Simulation summary

compound; case; functional; remark; dipole moment [D]
gaseous MnCp(CO)(NCMe); name: (acetonitrile)(carbonyl)(cyclopentadienyl)manganese; ωB97M-V without VV10//ωB97X-D3(BJ); a ground state's spin is unsure; 7.34
gaseous Cu(P(CH3)3)(CH3O); -; ωB97X-D3(BJ); -; 8.01
gaseous Ru(SiClF2)Cl3; -; ωB97X-D3(BJ); -; 2.00
gaseous RuH(OSi(OH)3)(C6H6); -; ωB97X-D3(BJ); -; 5.60